Simulation summary

When TaRuAu (I4mm) is calculated with r²SCAN, the 11 component of the elastic stiffness tensor in Voigt notation is 298 GPa, the 12 component of the elastic stiffness tensor in Voigt notation is 247 GPa, the 13 component of the elastic stiffness tensor in Voigt notation is 168 GPa, the 33 component of the elastic stiffness tensor in Voigt notation is 280 GPa, the 44 component of the elastic stiffness tensor in Voigt notation is 107 GPa and the 66 component of the elastic stiffness tensor in Voigt notation is 160 GPa.

We ran r²SCAN+rVV10 on triclinic C$_{11}$H$_{15}$BF$_{2}$ (#2) and found that its 45 component of the elastic stiffness tensor in Voigt notation is -2.0 GPa, its 46 component of the elastic stiffness tensor in Voigt notation is -4.3 GPa and its 56 component of the elastic stiffness tensor in Voigt notation is -1.6 GPa.

When rhombohedral CaLaON (#160) is calculated with r²SCAN, the 11 component of the elastic stiffness tensor in Voigt notation is 203 GPa, the 12 component of the elastic stiffness tensor in Voigt notation is 74.7 GPa, the 13 component of the elastic stiffness tensor in Voigt notation is 64.2 GPa, the 33 component of the elastic stiffness tensor in Voigt notation is 185 GPa, the 44 component of the elastic stiffness tensor in Voigt notation is 56.2 GPa and the 14 component of the elastic stiffness tensor in Voigt notation is -10.5 GPa.

When tetragonal Y$_{2}$Bi (#129) is calculated with r²SCAN+rVV10, the 11 component of the elastic stiffness tensor in Voigt notation is 94.9 GPa, the 12 component of the elastic stiffness tensor in Voigt notation is 45.1 GPa, the 13 component of the elastic stiffness tensor in Voigt notation is 32.0 GPa, the 33 component of the elastic stiffness tensor in Voigt notation is 140 GPa, the 44 component of the elastic stiffness tensor in Voigt notation is 32.2 GPa and the 66 component of the elastic stiffness tensor in Voigt notation is 48.4 GPa.